Simulation summary

At the PET-OMat-S (machine-learned potential) level, monoclinic Ga$_2$NiP$_3$ (Cm) shows a bulk modulus B of 80 GPa.
At the GGA-PBEsol level, HgMgTe2 (P63mc) (remark: doubtful: the gap is so narrow that the bands may be inverted) shows a harmonic mean of the directional hole effective masses of 0.116 m0.
At the r2SCAN+rVV10 level, cubic PdHf$_3$ (Pm$\bar{3}$n) shows a formation energy from the elements of -0.3 eV atom⁻¹.
At the PET-OMat-S (machine-learned potential) level, Mg3InN3 (P63/mmc) shows an elastic stiffness coefficient c$_{44}$ of 20.98 GPa and a ν (Hill average) of 0.337.
According to HSE, tetragonal Ag$_3$Ti (I4/mmm) has a calculated band gap of 0.0 eV.
At the r²SCAN level, orthorhombic NiFePt$_2$Co$_6$ (Amm2) shows an average volume per atom of 12 Å³/atom.
According to GGA-PBEsol, tetragonal PtNi$_3$Mn (I4mm) (on the lattice of MnNi3Co) has a density of states within about 0.2 eV of the Fermi energy of 1.370 states/eV per atom, a spin polarisation near the Fermi level of 23.56 % and a largest atomic spin magnetic moment of 2.282 μB.
According to HSE, Cs3NbO4 (Imm2) (+0.75% biaxial strain in the (001) plane) has a calculated band gap of 4.8 eV.
According to WC, La2AsN (P4/mmm) has a calculated band gap of 0.0 eV.
According to PET-OMat-S (machine-learned potential), monoclinic BiCoTa$_3$ (P2$_1$/m) has a bulk modulus B of 135 GPa.
According to GGA-PBEsol, cubic Ni$_2$Zr (Fd$\bar{3}$m) has a formation energy from the elements of -0.4 eV atom⁻¹.
At the SevenNet-0 (machine-learned potential) level, rhombohedral In$_3$Se (R$\bar{3}$m) shows an average volume per atom of 29 Å³/atom.
According to PET-MAD-S 1.6 (machine-learned potential), rhombohedral In$_5$AsSb$_4$ (R3m) (+1.5% biaxial strain in the (0001) plane) has a strain-induced change in total energy of 4.212 meV/atom and a half-trace of the in-plane stress tensor (compression negative) of 1.334 GPa.
According to AM05, cubic Fe$_4$MnTi (F$\bar{4}$3m) (+3.38% shear strain between [001] and [110]) has a density of states within about 0.2 eV of the Fermi energy of 0.864 states/eV per atom, a spin polarisation near the Fermi level of 17.41 % and a largest atomic spin magnetic moment of 3.174 μB.
According to r²SCAN, orthorhombic Bi$_2$TeO$_6$ (Cmce) has an average volume per atom of 13 Å³/atom.
According to G0W0+BSE, a 2D slab of Mo$_2$S$_2$SeTe has an E$_b$ (lowest direct exciton) of 0.479 eV and an energy of the lowest optically active exciton of 1.665 eV.